## ZrTi2AuN in P4/mmm
r2SCAN results
average net Bader charge per Zr atom: 1.69 e
average net Bader charge per Ti atom: 1.36 e
average net Bader charge per Au atom: -2.38 e
average net Bader charge per N atom: -2.04 e

## La2MnAl3 in R-3m
r2SCAN results
average net Bader charge per La atom: 1.08 e
average net Bader charge per Mn atom: -0.35 e
average net Bader charge per Al atom: -0.60 e

## monoclinic ScPd<sub>8</sub>Sb<sub>2</sub> in C2/m, no. 12
r2SCAN results
average net Bader charge per Sc atom: 1.68 e
average net Bader charge per Pd atom: -0.35 e
average net Bader charge per Sb atom: 0.58 e

## monoclinic Y<sub>2</sub>C<sub>2</sub>Te in C2/c, no. 15
r2SCAN results
average net Bader charge per Y atom: 1.84 e
average net Bader charge per C atom: -1.15 e
average net Bader charge per Te atom: -1.37 e

## Nb4FeSi in P4/mcc
r2SCAN results
average net Bader charge per Nb atom: 0.59 e
average net Bader charge per Fe atom: -1.13 e
average net Bader charge per Si atom: -1.24 e

## orthorhombic Ca<sub>2</sub>PdSi in Amm2, no. 38
r2SCAN results
average net Bader charge per Ca atom: 1.36 e
average net Bader charge per Pd atom: -1.68 e
average net Bader charge per Si atom: -1.04 e

## monoclinic Sc<sub>3</sub>SiTe<sub>2</sub> in C2/m, no. 12
r2SCAN results
average net Bader charge per Sc atom: 1.58 e
average net Bader charge per Si atom: -2.05 e
average net Bader charge per Te atom: -1.34 e

## MnTi2O5 in C2/c
r2SCAN+U results
average net Bader charge per Mn atom: 1.59 e
average net Bader charge per Ti atom: 2.37 e
average net Bader charge per O atom: -1.26 e

## orthorhombic C<sub>2</sub>H<sub>2</sub>F<sub>3</sub>NO in P2<sub>1</sub>2<sub>1</sub>2<sub>1</sub>, no. 19
r2SCAN+rVV10 results
average net Bader charge per C atom: 1.92 e
average net Bader charge per H atom: 0.34 e
average net Bader charge per O atom: -1.24 e
average net Bader charge per N atom: -1.28 e
average net Bader charge per F atom: -0.67 e

## Na2YOsO6 in P21/c
r2SCAN results
average net Bader charge per Na atom: 0.89 e
average net Bader charge per Y atom: 2.23 e
average net Bader charge per Os atom: 2.82 e
average net Bader charge per O atom: -1.14 e

## tetragonal CdAlRhS<sub>4</sub> in P4<sub>1</sub>22, no. 91
r2SCAN results
average net Bader charge per Cd atom: 0.92 e
average net Bader charge per Al atom: 2.34 e
average net Bader charge per Rh atom: 0.65 e
average net Bader charge per S atom: -0.98 e

## Pt2SnBi3 in Pm
r2SCAN+rVV10 results
average net Bader charge per Pt atom: -0.96 e
average net Bader charge per Sn atom: 0.66 e
average net Bader charge per Bi atom: 0.42 e

## cubic ZnMn<sub>2</sub>Te<sub>4</sub> in Fd-3m, no. 227
r2SCAN+rVV10 results
average net Bader charge per Zn atom: 0.56 e
average net Bader charge per Mn atom: 0.97 e
average net Bader charge per Te atom: -0.62 e

## monoclinic Cs<sub>2</sub>AlPu<sub>3</sub>O<sub>12</sub> in C2/m, no. 12
r2SCAN+U results
average net Bader charge per Cs atom: 0.91 e
average net Bader charge per Al atom: 2.60 e
average net Bader charge per Pu atom: 2.76 e
average net Bader charge per O atom: -1.06 e

## orthorhombic MnRh<sub>4</sub>Ga<sub>3</sub> in Pmmm, no. 47
r2SCAN results
average net Bader charge per Mn atom: 0.87 e
average net Bader charge per Rh atom: -0.70 e
average net Bader charge per Ga atom: 0.64 e

## CaScAl4 in F-43m
r2SCAN results
average net Bader charge per Ca atom: 1.24 e
average net Bader charge per Sc atom: 1.37 e
average net Bader charge per Al atom: -0.65 e